First-principles data

Formula, Symmetry, Case, Theory, Result
yttrium orthoaluminate, "C2/m, monoclinic", -, DFT (PBE), orientationally averaged effective hole mass (harmonic average) 2.268 m₀
Nb2CN, "P4/mmm, tetragonal", "uniaxial ε_[100] = +4.5%, ε⊥ = 0", DFT (r2SCAN), mean nearest-neighbour (NN) spacing 2.224 angstrom; shortest center-to-vertex distance in the N coordination polyhedron 2.224 angstrom; longest N bond length in the first coordination shell 2.273 angstrom
gallium aluminum nitride GaAlN2, "P3m1, trigonal", uniaxially strained by +1% along [11-20], DFT (PBEsol), atomic volume 11.0 Å^3/atom
Li3Co4O4F3, I4/mmm, "+2% biaxial strain in the (001) plane, other dimensions held", DFT (PBE), mean nearest-neighbour (NN) spacing 2.037 angstrom; shortest center-to-vertex distance in the Co coordination polyhedron 2.048 angstrom; longest Co bond length in the first coordination shell 2.293 angstrom